DFT results

PBEsol run on Ba2N6IBr in Pm (remark: doubtful) finished: harmonic mean of the directional hole effective masses = 1.012 m0
rVV10 run on C14H10Br2 in P21/c finished: harmonic mean of the directional hole effective masses = 4.607 m0
MS1 run on ScSiO in R-3m, on the lattice of YSiO finished: harmonic mean of the directional hole effective masses = 0.781 m0, median energy of optical transitions = 3.507 eV
rSCAN run on Ga5PAs2Sb2 in I-4m2 finished: harmonic mean of the directional hole effective masses = 0.087 m0
PBEsol run on AgBC4N4 in P-43m (remark: doubtful) finished: harmonic mean of the directional hole effective masses = 3.954 m0
PBEsol+D3(BJ) run on C4H4O2 in P21, at 1 GPa (remark: doubtful) finished: harmonic mean of the directional hole effective masses = 2.845 m0
r2SCAN run on SnCsH in P21/m finished: harmonic mean of the directional hole effective masses = 1.397 m0, Voigt–Reuss–Hill shear modulus = 5.33 GPa, E_Hill = 13.98 GPa, polycrystalline Poisson's ratio ν (Hill average) = 0.312, longitudinal acoustic velocity (polycrystalline average) = 2.182 km s⁻¹
r2SCAN run on 6H-carborundum in P63mc, +2.25% shear strain between [1-100] and [11-20] finished: harmonic mean of the directional hole effective masses = 0.660 m0, median energy of optical transitions = 8.011 eV, strain energy = 3.391 meV per atom, shear component of the stress tensor = 4.670 GPa [expt.: unstrained SiC (6H, P63mc): hole mass = 1 m_e]